Computed values

Task: estimate the PET-MAD-S 1.6 (machine-learned potential) result for CSi5 (P3m1).
Answer: G_VRH 63.06 GPa, Young's modulus (Voigt–Reuss–Hill average) 157.7 GPa, single-crystal elastic constant C11 173.0 GPa, single-crystal elastic constant C12 53.72 GPa, single-crystal elastic constant C13 63.37 GPa and single-crystal elastic constant C33 262.0 GPa

Task: estimate the MACE-MPA-0 (machine-learned potential) result for Fe6CoMnNi2 (P4mm).
Answer: G_VRH 58.98 GPa, Young's modulus (Voigt–Reuss–Hill average) 156.8 GPa, single-crystal elastic constant C11 288.6 GPa, single-crystal elastic constant C12 40.74 GPa, single-crystal elastic constant C13 124.5 GPa and single-crystal elastic constant C33 221.9 GPa